| Formula | Symmetry | System | Functional | Remark | Result |
|---|---|---|---|---|---|
| NbW<sub>2</sub>Mo intermetallic | - | (010) surface slab, about 9 Å thick (on the ordered crystal's own axes), with Co for the outermost Mo | DFT (PBEsol) | - | mean nearest-neighbor separation 2.605 Å; vertical distance between the top and bottom atoms 6.721 Å; first-neighbor distance from a substitutional site to the film's host atoms 2.478 Å |
| hexagonal gallium(III) sulfide | P6<sub>1</sub> | B<sub>Ga</sub> defect (site 2 of 2), 1 in 12 | WC | doubtful: it includes the strain energy of another functional's geometry | substitutional energy 0.81 eV |
| Ba2BiNbO6 | C2/m | Sb substituting for Bi, 1 in 4 | BLYP | doubtful: it includes the strain energy of another functional's geometry | substitutional energy -0.08 eV |
| V<sub>3</sub>Rh<sub>7</sub> intermetallic | C2/m | (110)-oriented surface, 14.5 Å film | DFT (PBEsol) | - | E<sub>vac</sub> − E<sub>F</sub> 4.75 eV |
| Zr6N | C2/m | As substituting for N, 1 in 4 | hybrid DFT (HSE06) | - | DOS near E<sub>F</sub> (about ±0.4 eV) 0.583 states/eV per atom |
| TiCoNiCu intermetallic | - | (110) surface slab, about 8 Å thick, with Mo for the outermost Cu | DFT (PBEsol) | - | DOS near E<sub>F</sub> (about ±0.2 eV) 0.946 states/eV per atom |
| Ca3PdIn3Sn2 | P-62m | - | r2SCAN+D3(BJ)-ATM | - | DOS near E<sub>F</sub> (about ±0.2 eV) 0.265 states/eV per atom |
| gold antimonide (Au<sub>2</sub>Sb) | P6<sub>3</sub>/mmc | (11-20)-oriented surface, 4.2 Å film | r2SCAN+SOC | - | calculated bandgap 0.00 eV |
| HfZrSbAs | P-3m1 | neutral As vacancy (next to 6 Hf), 32-atom cell | r2SCAN+SOC | - | DOS near E<sub>F</sub> (about ±0.4 eV) 0.458 states/eV per atom |
| lanthanum scandium titanium oxide (La<sub>2</sub>ScTiO<sub>6</sub>) | P2<sub>1</sub>/c | (010)-oriented surface, 8.5 Å film | r2SCAN+D3(BJ)-ATM | - | electron affinity χ 2.20 eV |
| CdZn2O3 | Pm | Al substituting for Zn (site 2 of 4), 1 in 8 | DFT (r2SCAN) | - | calculated largest gap near E<sub>F</sub> 0.500 eV; calculated E<sub>LUMO</sub> − E<sub>HOMO</sub> 0.000 eV |
| SnSSe | P2/m | sheet, 1 layer | HSE06+D3 | - | cleaving energy 0.21 J m-2 |
| BaZrIr intermetallic | P4/nmm | - | DFT (r2SCAN) | - | unit cell dimension a 4.691 Å; c 7.710 Å; crystallographic density D<sub>x</sub> 8.237 g/cm3; mean nearest-neighbor separation 2.996 Å; minimum nearest-neighbour distance 2.687 Å |
| K2SrCd2O4 | C2/m | - | MACE-MPA-0 (machine-learned potential) | - | E<sub>f</sub> -1.62 eV per atom |
| vanadium boride (V<sub>3</sub>B<sub>2</sub>) | P4/mbm | Co<sub>V</sub> defect (12-fold site), 1 in 18 | PET-OMat-S (machine-learned potential) | - | substitutional energy 0.43 eV |
| In<sub>2</sub>SeS | Pmn2<sub>1</sub> | (110)-oriented surface, 11.4 Å film | hybrid DFT (HSE06) | - | calculated smallest direct gap 1.347 eV |
| HfZr2Zn3 | P4/mmm | neutral Zr vacancy, 24-atom cell | hybrid DFT (HSE06) | - | DOS near E<sub>F</sub> (about ±0.4 eV) 0.512 states/eV per atom |
| B<sub>4</sub>PAsSb<sub>2</sub> | Pmm2 | N<sub>As</sub> defect, 1 in 8 | r2SCAN+D3(BJ)+SOC | doubtful: it includes the strain energy of another functional's geometry | substitutional energy 2.03 eV |
| Yb6O6Se2S | P-31m | - | MACE-MPA-0 (machine-learned potential) | doubtful: it relaxed to a cell whose proportions differ from the given one's by over 8% | volume per atom 18.6 A^3/atom |
| titanium platinum germanide (Ti<sub>6</sub>PtGe<sub>2</sub>) | P-62m | neutral Ti<sub>Ge</sub> defect, 27-atom cell, from the pure elements | r2SCAN+rVV10 | doubtful: it includes the strain energy of another functional's geometry | formation energy E<sub>f</sub> 2.32 eV |
| barium strontium zirconium oxide (BaSr<sub>3</sub>Zr<sub>4</sub>O<sub>12</sub>) | Pm | La<sub>Zr</sub> defect (site 1 of 2), 1 in 8 | optPBE-vdW | doubtful: it includes the strain energy of another functional's geometry | substitutional energy 3.98 eV |
| Hg2Sb2O7 | Fd-3m | neutral Sb vacancy, 44-atom cell | hybrid DFT (HSE06) | doubtful: a missing or small moment may come from starting with too little spin, or none | calculated largest gap near E<sub>F</sub> 0.775 eV; calculated E<sub>LUMO</sub> − E<sub>HOMO</sub> 0.000 eV |
| Ta<sub>2</sub>AgCuAl<sub>2</sub> intermetallic | Pm | Nb<sub>Ta</sub> defect (next to 2 Ag, 7 Al, 3 Cu and 4 Ta), 1 in 12 | hybrid DFT (HSE06) | doubtful: it includes the strain energy of another functional's geometry | substitutional energy -0.17 eV |
| Al<sub>2</sub>In<sub>2</sub>P<sub>3</sub>As | P3m1 | (11-20)-oriented surface, 10.1 Å film | CHGNet 0.3.0 (machine-learned potential) | - | surface formation energy 0.28 J m-2 |